{"formula": "pre-reaction complex of the gas-phase ligand exchange AlF3 + SiCl(CH3)3 → AlClF2 + SiF(CH3)3", "case": "singlet", "xc": "ωB97X-D3(BJ)", "silicon–fluorine distance for the bond that the reaction forms [Å]": 3.35, "Mayer bond index of the Si-F bond that the reaction creates": 0.00}
{"formula": "TS for the homogeneous vapor-phase exchange of ligands that converts TaH2F3 and SiH4 into TaH3F2 and SiH3F", "case": "singlet path", "xc": "ωB97X-D3(BJ)", "forming Si–F bond length [Å]": 1.79, "Si–F Mayer bond order (forming bond)": 0.62}
{"formula": "TS for the homogeneous vapor-phase exchange of ligands that converts GaF3 and SiCl(CH3)3 into GaClF2 and SiF(CH3)3", "case": "singlet path", "xc": "ωB97X-D3(BJ)", "forming Si–F bond length [Å]": 2.03, "Si–F Mayer bond order (forming bond)": 0.41}
{"formula": "third transition state in the aqueous cleavage of the Si-F bond of Si(SiH3)3-F (a cluster model of silicon after a halogen's etch) by water", "case": "2 further explicit waters, in pure water, associative path; at this point: Si-F breaks and 2 H transfers", "xc": "B3LYP-D4/C-PCM", "length of the Si–F bond to the leaving group [Å]": 1.945, "magnitude of the unstable-mode frequency [cm-1]": 528}